At the DFT-r2SCAN level, CaEu2SbO6 (No. 14) shows a states at the Fermi level of 1.04 per eV per atom. At the r2SCAN+rVV10 level, C13H14N2O4S2 (No. 4) shows an electron effective mass of 4.80 m_e.